First-principles data

Within DFT-PBEsol, the (100) surface plane of Zn3SSeTe (Imm2, #44) (8.1 Å thick film) is found to have an electron affinity χ of 3.74 eV.
Within MS0, the (001) surface plane of TlO4Br (Pnma, #62) (11.4 Å thick film) is found to have an electron affinity χ of 3.94 eV.
Within DFT-r2SCAN, the (010) surface plane of In4AlP2Sb3 (Imm2, #44) (4.4 Å thick film) is found to have an electron affinity χ of 3.98 eV.
The (110) surface plane of MgZnSe2 (I-42d, #122) (6.2 Å thick film) was studied in DFT-r2SCAN, where its electron affinity χ equals 3.23 eV.
The (110) surface plane of NaPSe3 (C2/m, #12) (12.0 Å thick film) was studied in TASK, where its electron affinity χ equals 3.71 eV.
The (100) surface plane of silver aluminium sulfide (Pna2_1, #33) (13.2 Å thick film) was studied in r²SCAN+D4, where its electron affinity χ equals 3.93 eV.
Within DFT-HSE06, the (001) surface plane of CrAsSe (P2_13, #198) (9.0 Å thick film) is found to have an electron affinity χ of 4.58 eV.
Br substituting for I (2-fold site) in a sheet of ScOI (12.5% Br) was studied in optB88-vdW (remark: doubtful), where its electron affinity χ equals 4.13 eV.
Within HISS, the (11-20) surface plane of MgY2GeO6 (R-3, #148) (5.4 Å thick film) is found to have an electron affinity χ of 2.20 eV.
Within vdW-DF2, a sheet of SiP (R-3m) (3 layers) is found to have an electron affinity χ of 4.27 eV.
The (001) surface plane of SrAgTaS4 (P2_1/m, #11) (7.7 Å thick film) was studied in DFT-PBEsol, where its electron affinity χ equals 3.74 eV.
A neutral Bi vacancy (5-fold site) in a sheet of Bi2Te3 (30-atom cell) was studied in r²SCAN+D3(BJ), where its electron affinity χ equals 4.13 eV.
The (100) surface plane of Cu2AlBS4 (I-4, #82) (10.1 Å thick film) was studied in DFT-r2SCAN, where its electron affinity χ equals 4.72 eV.
Within DFT-r2SCAN, the (10-11) surface plane of Ca2PbBr6 (P-31m, #162) (9.0 Å thick film) is found to have an electron affinity χ of 3.16 eV.
The (010) surface plane of AlBN2 (Pc, #7) (5.6 Å thick film) was studied in TM, where its electron affinity χ equals 2.44 eV.
The (010) surface of KZrSe2F (P21/m) (7.7 Å film) was studied in r²SCAN+SOC, where its electron affinity χ equals 3.26 eV.
The (010) surface plane of Pb4SnSe4Te (Cm, #8) (8.7 Å thick film) was studied in BEEF-vdW, where its electron affinity χ equals 3.79 eV.
Within DFT-PBEsol, the (100) surface plane of In3Al2P5 (C2, #5) (4.5 Å thick film) is found to have an electron affinity χ of 4.75 eV.
Within DFT-HSE06, the (100) surface of Si7C (I-42m) (7.8 Å film) is found to have an electron affinity χ of 4.79 eV.
Within DFT-HSE06, the (010) surface of Cu2CdGeS3Se (Cm) (11.7 Å film) is found to have an electron affinity χ of 4.27 eV.
Within DFT-r2SCAN, As incorporated on the Se sublattice (AsSe) in a sheet of bismuth selenobromide (substitution level 1/12) (remark: doubtful) is found to have an electron affinity χ of 5.86 eV.
Within r²SCAN+D3(BJ), a sheet of Ag2CdP2S6 (C2/c, #15) (N = 2 layers) is found to have an electron affinity χ of 4.06 eV.
The (100) surface of Cd2HgS2Te (I-4m2) (4.3 Å film) was studied in DFT-HSE06, where its electron affinity χ equals 3.81 eV.
Within DFT-PBEsol, the (110) surface of MgZrN2 (I41/amd) (14.1 Å film) is found to have an electron affinity χ of 3.16 eV.